Crystal & System & Theory & Remark & Result \\
\hline
Si(111) terminated with one H per outermost Si atom & etch step (*Si)3SiH + Br2(g) → (*Si)2SiHBr + *SiBr (Br2 breaking the Si-Si back bond), lateral cell area of 1.15 nm² & HSE06-D3(BJ)//r2SCAN+rVV10 & not checked against measurements & adsorption energy before reaction (negative if bound) -0.35 eV \\
TMS-functionalized amorphous SiO$_{2}$ with 2.1 O-TMS groups/nm² and 2.1 OH groups/nm² & etch step (*O)3Si(OH) + HCl(g) → (*O)2SiCl(OH) + *OH (HCl breaking the Si-O back bond), at the Si atom initially coordinated to four O atoms at 1.61, 1.61, 1.62 and 1.65 Å, breaking the 1.65 Å bond, 1.45 nm² supercell & r2SCAN+rVV10 & not checked against measurements; one patch of a glass that a learned potential made; one site of one small amorphous model; the reference surface relaxed to a lower form & reactant adsorption energy (negative if bound) -0.32 eV; energy of the product state with respect to the non-interacting reactants 1.43 eV; reaction energy E$_{rxn}$ of product formation at the best site located, referenced to infinitely separated reactants -0.16 eV \\